Relaxed structures from a DFT study of these cases, among others:
- the reaction H(surface) + HCl(g) → Cl(surface) + H2(g) on Ge(100)-(2×1), with one H on each dimer atom, after replacing 0.8 H per nm² by Cl
- the reaction H(surface) + 1/2 Cl2(g) → Cl(surface) + 1/2 H2(g) on Ge(100)-(2×1), with one H on each dimer atom, after replacing 0.8 H per nm² by Cl
- the removal of one surface atom as GeCl(g) on Ge(100)-(2×1), with one H on each dimer atom, after replacing 0.8 H per nm² by Cl
- the removal of one surface atom as GeH(g) on Ge(100)-(2×1), with one H on each dimer atom
- the reaction H(surface) + HCl(g) → Cl(surface) + H2(g) on Ge(100)-(2×1), with one H on each dimer atom, after replacing 1.6 H per nm² by Cl
- the reaction H(surface) + 1/2 Cl2(g) → Cl(surface) + 1/2 H2(g) on Ge(100)-(2×1), with one H on each dimer atom, after replacing 1.6 H per nm² by Cl
- the removal of one surface atom as GeCl(g) on Ge(100)-(2×1), with one H on each dimer atom, after replacing 1.6 H per nm² by Cl
- the removal of one surface atom as GeCl2(g) on Ge(100)-(2×1), with one H on each dimer atom, after replacing 1.6 H per nm² by Cl

They can include metastable forms and reference structures, such as a clean host or a free molecule. Learned potentials proposed many of the starting structures, and made any amorphous part.

The surface at one coverage (ClGe56H23), relaxed in r2SCAN+rVV10 with the first 32 atoms held:
80
Lattice="11.3135 0 0 0 11.3135 0 0 0 30" pbc="T T F"
H 3.677 0.849 2.007
H 9.331 0.846 2
H 4.808 1.98 2.007
H 10.467 1.982 2
H 0.846 3.674 2
H 6.505 3.677 2.007
H 1.982 4.811 2
H 7.637 4.808 2.007
H 3.674 6.503 2
H 9.334 6.505 2.007
H 4.811 7.639 2
H 10.465 7.637 2.007
H 0.849 9.334 2.007
H 6.503 9.331 2
H 1.98 10.465 2.007
H 7.639 10.467 2
Ge 2.828 0 2.937
Ge 8.485 0 2.937
Ge 0 2.828 2.937
Ge 5.657 2.828 2.937
Ge 2.828 5.657 2.937
Ge 8.485 5.657 2.937
Ge 0 8.485 2.937
Ge 5.657 8.485 2.937
Ge 1.414 1.414 4.352
Ge 7.071 1.414 4.352
Ge 4.243 4.243 4.352
Ge 9.899 4.243 4.352
Ge 1.414 7.071 4.352
Ge 7.071 7.071 4.352
Ge 4.243 9.899 4.352
Ge 9.899 9.899 4.352
Ge 11.291 0.022 5.756
Ge 8.507 2.808 5.755
Ge 2.806 2.851 5.757
Ge 0.024 5.633 5.758
Ge 5.635 5.679 5.756
Ge 2.849 8.463 5.755
Ge 8.463 8.508 5.757
Ge 5.679 11.292 5.757
Ge 4.243 1.415 7.08
Ge 7.071 4.242 7.078
Ge 9.9 7.071 7.077
Ge 1.416 9.9 7.078
Ge 9.901 1.418 7.248
Ge 4.24 7.071 7.248
Ge 1.416 4.242 7.255
Ge 7.071 9.9 7.252
Ge 2.829 0 8.438
Ge 5.658 2.829 8.438
Ge 8.489 5.655 8.437
Ge 0.003 8.482 8.437
Ge 8.481 0.011 8.705
Ge 0.002 2.824 8.711
Ge 2.834 5.656 8.711
Ge 5.647 8.49 8.705
Ge 1.502 1.33 9.997
Ge 6.987 1.501 9.999
Ge 4.329 4.157 9.997
Ge 9.817 4.319 9.997
Ge 7.127 6.975 9.984
Ge 1.34 7.155 9.997
Ge 9.997 9.845 9.983
Ge 4.159 9.986 9.999
Ge 9.032 7.941 11.182
Ge 5.129 0.53 11.26
Ge 3.364 2.295 11.256
Ge 7.955 3.359 11.262
Ge 6.187 5.119 11.265
Ge 10.802 6.17 11.253
Ge 2.3 9.018 11.262
Ge 0.54 10.786 11.265
H 5.507 0.153 12.7
H 2.982 2.676 12.696
H 8.337 2.98 12.701
H 5.805 5.51 12.701
H 11.14 5.833 12.714
H 2.68 8.637 12.702
H 0.149 11.167 12.701
Cl 8.482 8.493 13.23

The surface at one coverage (Cl2Ge56H22), relaxed in r2SCAN+rVV10 with the first 32 atoms held:
80
Lattice="11.3135 0 0 0 11.3135 0 0 0 30" pbc="T T F"
H 3.677 0.849 2.007
H 9.331 0.846 2
H 4.808 1.98 2.007
H 10.467 1.982 2
H 0.846 3.674 2
H 6.505 3.677 2.007
H 1.982 4.811 2
H 7.637 4.808 2.007
H 3.674 6.503 2
H 9.334 6.505 2.007
H 4.811 7.639 2
H 10.465 7.637 2.007
H 0.849 9.334 2.007
H 6.503 9.331 2
H 1.98 10.465 2.007
H 7.639 10.467 2
Ge 2.828 0 2.937
Ge 8.485 0 2.937
Ge 0 2.828 2.937
Ge 5.657 2.828 2.937
Ge 2.828 5.657 2.937
Ge 8.485 5.657 2.937
Ge 0 8.485 2.937
Ge 5.657 8.485 2.937
Ge 1.414 1.414 4.352
Ge 7.071 1.414 4.352
Ge 4.243 4.243 4.352
Ge 9.899 4.243 4.352
Ge 1.414 7.071 4.352
Ge 7.071 7.071 4.352
Ge 4.243 9.899 4.352
Ge 9.899 9.899 4.352
Ge 11.292 0.022 5.761
Ge 8.508 2.806 5.761
Ge 2.807 2.85 5.759
Ge 0.02 5.637 5.755
Ge 5.635 5.679 5.761
Ge 2.851 8.462 5.761
Ge 8.463 8.507 5.759
Ge 5.677 11.293 5.755
Ge 4.243 1.414 7.086
Ge 7.071 4.242 7.087
Ge 9.9 7.07 7.086
Ge 1.415 9.899 7.087
Ge 1.411 4.245 7.249
Ge 7.068 9.902 7.249
Ge 9.9 1.413 7.26
Ge 4.243 7.07 7.26
Ge 5.661 2.825 8.452
Ge 8.489 5.653 8.452
Ge 0.004 8.481 8.452
Ge 2.832 11.309 8.452
Ge 8.477 0 8.714
Ge 0 2.837 8.714
Ge 2.82 5.657 8.714
Ge 5.657 8.493 8.714
Ge 1.511 1.357 10
Ge 6.987 1.49 10.017
Ge 4.3 4.146 10
Ge 9.823 4.326 10.017
Ge 7.168 7.013 10
Ge 1.33 7.147 10.017
Ge 9.957 9.802 10
Ge 4.166 9.983 10.017
Ge 6.203 5.11 11.205
Ge 0.546 10.767 11.205
Ge 5.127 0.529 11.286
Ge 3.364 2.293 11.293
Ge 7.974 3.339 11.277
Ge 10.784 6.186 11.285
Ge 9.02 7.95 11.293
Ge 2.318 8.996 11.277
H 5.509 0.147 12.723
H 2.971 2.686 12.722
H 8.315 2.999 12.734
H 11.166 5.804 12.723
H 8.628 8.342 12.722
H 2.658 8.655 12.734
Cl 11.302 0.011 13.248
Cl 5.646 5.668 13.248

The surface at one coverage (Cl4Ge56H20), relaxed in r2SCAN+rVV10 with the first 32 atoms held:
80
Lattice="11.3135 0 0 0 11.3135 0 0 0 30" pbc="T T F"
H 3.677 0.849 2.007
H 9.331 0.846 2
H 4.808 1.98 2.007
H 10.467 1.982 2
H 0.846 3.674 2
H 6.505 3.677 2.007
H 1.982 4.811 2
H 7.637 4.808 2.007
H 3.674 6.503 2
H 9.334 6.505 2.007
H 4.811 7.639 2
H 10.465 7.637 2.007
H 0.849 9.334 2.007
H 6.503 9.331 2
H 1.98 10.465 2.007
H 7.639 10.467 2
Ge 2.828 0 2.937
Ge 8.485 0 2.937
Ge 0 2.828 2.937
Ge 5.657 2.828 2.937
Ge 2.828 5.657 2.937
Ge 8.485 5.657 2.937
Ge 0 8.485 2.937
Ge 5.657 8.485 2.937
Ge 1.414 1.414 4.352
Ge 7.071 1.414 4.352
Ge 4.243 4.243 4.352
Ge 9.899 4.243 4.352
Ge 1.414 7.071 4.352
Ge 7.071 7.071 4.352
Ge 4.243 9.899 4.352
Ge 9.899 9.899 4.352
Ge 11.291 0.022 5.759
Ge 2.808 2.849 5.754
Ge 8.505 2.808 5.754
Ge 0.022 5.635 5.759
Ge 5.634 5.679 5.759
Ge 2.849 8.465 5.754
Ge 8.464 8.506 5.754
Ge 5.679 11.292 5.759
Ge 4.242 1.416 7.081
Ge 7.072 4.243 7.081
Ge 9.899 7.072 7.081
Ge 1.416 9.899 7.081
Ge 9.897 1.418 7.248
Ge 1.418 4.24 7.248
Ge 4.24 7.075 7.248
Ge 7.074 9.897 7.248
Ge 2.828 0.002 8.445
Ge 5.657 2.83 8.444
Ge 8.485 5.659 8.445
Ge 0 8.487 8.444
Ge 8.485 0.001 8.703
Ge 0 2.83 8.703
Ge 2.828 5.658 8.703
Ge 5.657 8.486 8.703
Ge 1.473 1.325 9.997
Ge 6.981 1.475 9.996
Ge 4.334 4.186 9.996
Ge 9.841 4.336 9.996
Ge 7.13 6.982 9.997
Ge 1.324 7.132 9.996
Ge 9.991 9.843 9.996
Ge 4.184 9.992 9.996
Ge 3.373 2.286 11.209
Ge 7.941 3.375 11.208
Ge 9.03 7.943 11.21
Ge 2.284 9.032 11.209
Ge 5.144 0.516 11.289
Ge 6.17 5.146 11.29
Ge 10.8 6.173 11.289
Ge 0.513 10.802 11.29
H 5.501 0.16 12.734
H 5.814 5.502 12.735
H 11.158 5.817 12.733
H 0.157 11.158 12.735
Cl 2.812 2.849 13.236
Cl 8.504 2.811 13.234
Cl 2.845 8.468 13.236
Cl 8.471 8.507 13.237

The surface at one coverage (Cl6Ge56H18), relaxed in r2SCAN+rVV10 with the first 32 atoms held:
80
Lattice="11.3135 0 0 0 11.3135 0 0 0 30" pbc="T T F"
H 3.677 0.849 2.007
H 9.331 0.846 2
H 4.808 1.98 2.007
H 10.467 1.982 2
H 0.846 3.674 2
H 6.505 3.677 2.007
H 1.982 4.811 2
H 7.637 4.808 2.007
H 3.674 6.503 2
H 9.334 6.505 2.007
H 4.811 7.639 2
H 10.465 7.637 2.007
H 0.849 9.334 2.007
H 6.503 9.331 2
H 1.98 10.465 2.007
H 7.639 10.467 2
Ge 2.828 0 2.937
Ge 8.485 0 2.937
Ge 0 2.828 2.937
Ge 5.657 2.828 2.937
Ge 2.828 5.657 2.937
Ge 8.485 5.657 2.937
Ge 0 8.485 2.937
Ge 5.657 8.485 2.937
Ge 1.414 1.414 4.352
Ge 7.071 1.414 4.352
Ge 4.243 4.243 4.352
Ge 9.899 4.243 4.352
Ge 1.414 7.071 4.352
Ge 7.071 7.071 4.352
Ge 4.243 9.899 4.352
Ge 9.899 9.899 4.352
Ge 11.292 0.022 5.761
Ge 2.809 2.848 5.755
Ge 8.506 2.807 5.756
Ge 0.02 5.637 5.755
Ge 5.635 5.678 5.761
Ge 2.85 8.464 5.756
Ge 8.466 8.504 5.755
Ge 5.677 11.293 5.755
Ge 4.244 1.414 7.084
Ge 7.073 4.242 7.085
Ge 9.901 7.071 7.084
Ge 1.417 9.898 7.085
Ge 1.415 4.242 7.238
Ge 7.072 9.899 7.238
Ge 9.897 1.417 7.252
Ge 4.241 7.074 7.252
Ge 5.661 2.826 8.451
Ge 8.489 5.654 8.452
Ge 0.005 8.483 8.451
Ge 2.833 11.31 8.452
Ge 8.476 -0.001 8.698
Ge 0.002 2.839 8.698
Ge 2.819 5.656 8.698
Ge 5.659 8.495 8.698
Ge 1.487 1.351 9.989
Ge 6.981 1.466 10.007
Ge 4.308 4.171 9.989
Ge 9.85 4.335 10.008
Ge 7.144 7.007 9.989
Ge 1.324 7.122 10.007
Ge 9.965 9.828 9.989
Ge 4.193 9.992 10.008
Ge 3.374 2.284 11.239
Ge 7.966 3.35 11.223
Ge 6.184 5.131 11.232
Ge 9.031 7.941 11.239
Ge 2.309 9.006 11.223
Ge 0.527 10.788 11.232
Ge 5.146 0.513 11.31
Ge 10.803 6.17 11.311
H 5.509 0.152 12.751
H 11.166 5.808 12.751
Cl 2.792 2.871 13.239
Cl 8.448 8.527 13.238
Cl 8.477 2.837 13.26
Cl 5.665 5.652 13.258
Cl 2.821 8.493 13.259
Cl 0.008 11.309 13.258

The surface at one coverage (Cl8Ge56H16), relaxed in r2SCAN+rVV10 with the first 32 atoms held:
80
Lattice="11.3135 0 0 0 11.3135 0 0 0 30" pbc="T T F"
H 3.677 0.849 2.007
H 9.331 0.846 2
H 4.808 1.98 2.007
H 10.467 1.982 2
H 0.846 3.674 2
H 6.505 3.677 2.007
H 1.982 4.811 2
H 7.637 4.808 2.007
H 3.674 6.503 2
H 9.334 6.505 2.007
H 4.811 7.639 2
H 10.465 7.637 2.007
H 0.849 9.334 2.007
H 6.503 9.331 2
H 1.98 10.465 2.007
H 7.639 10.467 2
Ge 2.828 0 2.937
Ge 8.485 0 2.937
Ge 0 2.828 2.937
Ge 5.657 2.828 2.937
Ge 2.828 5.657 2.937
Ge 8.485 5.657 2.937
Ge 0 8.485 2.937
Ge 5.657 8.485 2.937
Ge 1.414 1.414 4.352
Ge 7.071 1.414 4.352
Ge 4.243 4.243 4.352
Ge 9.899 4.243 4.352
Ge 1.414 7.071 4.352
Ge 7.071 7.071 4.352
Ge 4.243 9.899 4.352
Ge 9.899 9.899 4.352
Ge 11.294 0.02 5.757
Ge 2.809 2.848 5.758
Ge 8.505 2.809 5.758
Ge 0.019 5.637 5.758
Ge 5.637 5.676 5.758
Ge 2.848 8.466 5.758
Ge 8.466 8.505 5.757
Ge 5.676 11.294 5.758
Ge 4.243 1.415 7.09
Ge 7.072 4.243 7.09
Ge 9.9 7.072 7.09
Ge 1.415 9.9 7.09
Ge 9.899 1.414 7.242
Ge 1.414 4.243 7.242
Ge 4.243 7.071 7.242
Ge 7.071 9.899 7.242
Ge 2.829 0.001 8.46
Ge 5.657 2.829 8.46
Ge 8.486 5.658 8.46
Ge 0.001 8.486 8.46
Ge 8.485 0 8.693
Ge 0 2.829 8.693
Ge 2.828 5.657 8.693
Ge 5.657 8.486 8.693
Ge 1.478 1.351 10.002
Ge 7.007 1.478 10.002
Ge 4.306 4.179 10.002
Ge 9.835 4.306 10.002
Ge 7.134 7.008 10.002
Ge 1.35 7.135 10.002
Ge 9.963 9.836 10.002
Ge 4.179 9.963 10.002
Ge 5.134 0.523 11.254
Ge 3.351 2.306 11.254
Ge 7.962 3.351 11.254
Ge 6.179 5.134 11.254
Ge 10.79 6.18 11.254
Ge 9.008 7.963 11.254
Ge 2.305 9.008 11.254
Ge 0.523 10.791 11.254
Cl 11.311 0.006 13.27
Cl 2.826 2.834 13.27
Cl 8.491 2.825 13.271
Cl 0.006 5.652 13.27
Cl 5.655 5.663 13.271
Cl 2.834 8.481 13.27
Cl 8.483 8.49 13.271
Cl 5.662 11.31 13.271
